Computed values

Calculations on ordered Rb0.5K0.5Sr0.75Ca0.25Sb in Fmm2, #42 with DD-r2SCANH yield a computed band gap of 2.44 eV.

With PBEsol+D3(BJ), we obtain for ordered Mg0.5Cd0.25Zn0.25O in R-3m, #166 a computed band gap of 1.78 eV.